DFT results

| Formula | Space group | Theory | Result |
|---|---|---|---|
| Y8As4PS3 | R-3m, no. 166 | DFT-r2SCAN | electrons per atom (filled shells, Y 4d) 2.0; electrons per atom (filled shells, As 4s) 1.5; band centre from the Fermi level (filled shells, As 4s) -11.32 eV; electrons per atom (filled shells, As 4p) 4.0; band centre from the Fermi level (filled shells, As 4p) -3.18 eV; electrons per atom (filled shells, P 3p) 4.0 |
| SrTe3 | P4/mmm, no. 123 | r2SCAN+rVV10 | electrons per atom (filled shells, Te 5s) 1.9; band centre from the Fermi level (filled shells, Te 5s) -11.19 eV; electrons per atom (filled shells, Te 5p) 4.5; band centre from the Fermi level (filled shells, Te 5p) -2.78 eV |
| Y3Cu2In3 | P-62m | DFT-r2SCAN | electrons per atom (filled shells, Y 4d) 2.1; band centre from the Fermi level (filled shells, Y 4d) -2.04 eV; electrons per atom (filled shells, Cu 3d) 9.7; band centre from the Fermi level (filled shells, Cu 3d) -3.33 eV; electrons per atom (filled shells, In 5s) 1.1; band centre from the Fermi level (filled shells, In 5s) -5.77 eV |
| CaTiSe3 | P6_3/mmc, no. 194 | r2SCAN+rVV10 | electrons per atom (filled shells, Ti 3d) 2.7; band centre from the Fermi level (filled shells, Ti 3d) -2.89 eV; electrons per atom (filled shells, Se 4p) 4.8; band centre from the Fermi level (filled shells, Se 4p) -2.84 eV |
| CaCo2GeN | Cmcm, no. 63 | DFT-r2SCAN | electrons per atom (filled shells, N 2p) 4.3; band centre from the Fermi level (filled shells, N 2p) -4.80 eV |
| Zr4Fe2Al5 | P2/m, no. 10 | DFT-r2SCAN | electrons per atom (filled shells, Zr 4d) 3.2; band centre from the Fermi level (filled shells, Zr 4d) -2.01 eV; electrons per atom (filled shells, Fe 3d) 6.8; band centre from the Fermi level (filled shells, Fe 3d) -2.32 eV; electrons per atom (filled shells, Al 3p) 2.2; band centre from the Fermi level (filled shells, Al 3p) -2.64 eV |
| LaSbO4 | P2_1/c, no. 14 | DFT-r2SCAN | electrons per atom (filled shells, La 5d) 1.1; band centre from the valence band top (filled shells, La 5d) -2.14 eV; electrons per atom (filled shells, La 4f) 0.2; band centre from the valence band top (filled shells, La 4f) -1.15 eV; electrons per atom (filled shells, Sb 5s) 0.7; band centre from the valence band top (filled shells, Sb 5s) -7.71 eV |
| Ni5SnSb | P4/mmm, no. 123 | DFT-r2SCAN | electrons per atom (filled shells, Sb 5s) 1.6; band centre from the Fermi level (filled shells, Sb 5s) -10.67 eV; electrons per atom (filled shells, Sb 5p) 3.7; band centre from the Fermi level (filled shells, Sb 5p) -4.43 eV |
| CmRuCu | Imma, no. 74 | DFT-r2SCAN | electrons per atom (filled shells, Cm 6d) 2.4; band centre from the Fermi level (filled shells, Cm 6d) -2.68 eV; electrons per atom (filled shells, Cm 5f) 7.1; band centre from the Fermi level (filled shells, Cm 5f) -3.26 eV; electrons per atom (filled shells, Ru 4d) 7.4; band centre from the Fermi level (filled shells, Ru 4d) -2.27 eV |
| Ca2MnHfO6 | P21/c | r2SCAN+U | electrons per atom (filled shells, Mn 3d) 4.8; band centre from the valence band top (filled shells, Mn 3d) -3.46 eV; electrons per atom (filled shells, Hf 5d) 1.8; band centre from the valence band top (filled shells, Hf 5d) -2.82 eV; electrons per atom (filled shells, O 2p) 5.1; band centre from the valence band top (filled shells, O 2p) -1.81 eV |
| LiTl2MgCl5 | Cmc21 | r2SCAN+rVV10 | electrons per atom (filled shells, Tl 6s) 1.9; band centre from the valence band top (filled shells, Tl 6s) -3.23 eV; electrons per atom (filled shells, Tl 6p) 0.8; electrons per atom (filled shells, Cl 3p) 5.6; band centre from the valence band top (filled shells, Cl 3p) -2.39 eV |
| Ba3CaNi | Pm-3m, no. 221 | DFT-r2SCAN | electrons per atom (filled shells, Ba 5p) 6.0; band centre from the Fermi level (filled shells, Ba 5p) -14.21 eV; electrons per atom (filled shells, Ni 3d) 9.2; band centre from the Fermi level (filled shells, Ni 3d) -1.39 eV |